Compound	Space group	Case	Theory	Formation energy from the elements [eV atom⁻¹]
InxB1−xN (x = 0.933)	P63mc	random substitutional alloy	DFT-r2SCAN	-0.1
V0.75Mo0.25P4	C2/c	random alloy	DFT-r2SCAN	-0.4
CdSnAs0.75P1.25	I-42d	random alloy	r2SCAN+rVV10	-0.2
monoclinic CaInI4	C2/m	-	r2SCAN+rVV10	-1.2